Calculated properties

r²SCAN gives Hf3Tc2Zr (space group P4/mmm) an E_form of -0.35 eV per atom.
HSE predicts that LiFeSnO4 (space group Imma) has an E_form of -1.79 eV per atom.
HSE predicts that CdSeTe4Zn4 (space group Imm2) has an E_form of -0.65 eV per atom.
r²SCAN gives FeGe3Y3 (space group C2/m) an E_form of -0.80 eV per atom.
r²SCAN+rVV10 gives Tl2MnCl4 (space group I4/mmm) an E_form of -1.42 eV per atom.
r²SCAN predicts that CdCu2GeS2Te2 (space group C2) has an E_form of -0.35 eV per atom.
r²SCAN gives Ni9ScU2 (space group R3m) an E_form of -0.27 eV per atom.
r²SCAN+rVV10 gives InScTe2 (space group R-3m) an E_form of -0.99 eV per atom.
r²SCAN gives Ga4Se3Te (space group Cm) an E_form of -0.62 eV per atom.
r²SCAN predicts that Mg3NiRh2 (space group Cmmm) has an E_form of -0.37 eV per atom.
optB86b-vdW gives ilmenite BiNaO3 (space group R-3) an E_form of -1.28 eV per atom.
r²SCAN+rVV10 predicts that Co3Mn5 (space group Im-3m) has an E_form of -0.16 eV per atom.
In the lab, BCr (orthorhombic, Cmcm) shows a formation enthalpy of -75.4 kJ/mol. r²SCAN predicts that tetragonal BCr (space group I41/amd) has an E_form of -0.42 eV per atom.
HSE predicts that BeB2C2 (space group Pmmn) has an E_form of -0.13 eV per atom.
r²SCAN gives LiYSi (space group P-62m) an E_form of -0.67 eV per atom.
r²SCAN predicts that Au9NaZn3 (space group C2/m) has an E_form of -0.21 eV per atom.
HSE06+D3 gives GaIn7Sb8 (space group F-43m) an E_form of -0.12 eV per atom.
HSE06+D3 predicts that Ag2HgSI2 (space group Cmc21) has an E_form of -0.27 eV per atom.
r²SCAN predicts that RuSiSr (space group P4/nmm) has an E_form of -0.65 eV per atom.
r²SCAN+rVV10 predicts that NaPr3Te4 (space group Pm-3m) has an E_form of -1.65 eV per atom.
r²SCAN+rVV10 predicts that RbNdSe2 (space group R-3m) has an E_form of -2.02 eV per atom.
r²SCAN gives Ca2Sn3O8 (space group C2/m) an E_form of -2.34 eV per atom.
r²SCAN gives Mg3Au6Zn (space group P21/m) an E_form of -0.45 eV per atom.
r²SCAN gives MoV15 (space group Pm-3m) (NM calculation) an E_form of -0.02 eV per atom.
revTPSS gives Zr10Si3Sb3 (space group P-62m) an E_form of -0.81 eV per atom.
r²SCAN+U predicts that Ba2MnTiO6 (space group R-3m) has an E_form of -2.96 eV per atom.
r²SCAN predicts that AsInSe (space group P3m1) has an E_form of -0.39 eV per atom.
r²SCAN+rVV10 gives InBi2Te (space group P4/mmm) an E_form of -0.13 eV per atom.
r²SCAN+U+rVV10 predicts that Mn3O6W (space group R3) has an E_form of -2.14 eV per atom.
GGA-PBEsol gives Al4C5Ta2 (space group R-3m) an E_form of -0.26 eV per atom.
r²SCAN gives MoO6V3 (space group R32) an E_form of -2.43 eV per atom.
r²SCAN predicts that Sc2Pd2In (space group P42/mnm) has an E_form of -0.87 eV per atom.